Calculated properties

crystal & space group & system & method & remark & highest zone-center phonon frequency [cm-1] \\
\hline
ordered Ge0.625Si0.375 & R3m, rhombohedral & [11-20] axis strained by +2.4%, remaining dimensions unchanged & HSEsol & without LO-TO splitting & 416 \\
CoNi2Ga3 & P4/mmm, tetragonal & - & HSE06 & without LO-TO splitting & 237 \\
GaAlPN & Pmm2, orthorhombic & - & PBEsol & without LO-TO splitting & 573 \\
InB3P2As2 & P3m1 & - & PBEsol & without LO-TO splitting & 773 \\
B6Sb5P & P31m, trigonal & - & r2SCAN+D3(BJ)-ATM & without LO-TO splitting & 696 \\
L12 NiPt3 & - & - & r2SCAN & without LO-TO splitting & 201 \\
LiZrCu4 & F-43m & - & PET-MAD-S 1.6 (machine-learned potential) & without LO-TO splitting & 357 \\
BeZn4Te5 & R3m & - & PBEsol & without LO-TO splitting & 468 \\
Cu2CdGeS2Te2 & Fmm2, orthorhombic & - & r2SCAN & without LO-TO splitting & 312 \\
ordered Mg0.2Zn0.8Se0.6Te0.4 & R3m, rhombohedral & (0001) biaxial strain, ε = -1% & r2SCAN & without LO-TO splitting & 318 \\
CaAg2Sn & Fm-3m, cubic & - & HSE06 & without LO-TO splitting & 194 \\
In2Bi2Te5 & P-3m1, trigonal & - & rVV10 & without LO-TO splitting & 124 \\
Hf5S & C2/m, monoclinic & - & MACE-MPA-0 (machine-learned potential) & without LO-TO splitting & 303 \\
SbSO & I4/mmm, tetragonal & +2% strain applied along the [110] axis & PBEsol & without LO-TO splitting & 509 \\
SbNS2Cl6 & Immm, orthorhombic & at 0.5 gigapascals & HSE06+D3 & without LO-TO splitting & 1584 \\
ordered ZnS0.5Se0.25Te0.25 & Amm2, orthorhombic & - & PBEsol+D3(BJ) & without LO-TO splitting & 334 \\
Ga4TeS3 & P3m1 & -2.25% biaxial strain in the (0001) plane & vdW-DF2 & without LO-TO splitting & 313 \\
Cd4STe3 & R3m & - & PBEsol & without LO-TO splitting & 264 \\
CePdBi & P63/mmc, hexagonal & - & PET-OMat-S (machine-learned potential) & without LO-TO splitting & 157 \\
Al4BP5 & R3m, rhombohedral & - & PET-OMAD-S (machine-learned potential) & without LO-TO splitting & 699 \\
Rh4Sn3Pb5 & P-43m, cubic & +2.4% strain applied along the [110] axis & r2SCAN & without LO-TO splitting & 155 \\
ordered Sn0.6Ge0.4 & Imm2, orthorhombic & at 1 gigapascals & PET-OMat-S (machine-learned potential) & without LO-TO splitting & 225 \\
ordered Sn0.5Ge0.5O2 & Pmmm, orthorhombic & +3% strain applied along the [100] axis & r2SCAN & without LO-TO splitting & 859 \\
La2YFe3Si6 & C2/m, monoclinic & [100], [010] shear strain component = +3.38% & PET-OMAD-S (machine-learned potential) & without LO-TO splitting & 404 \\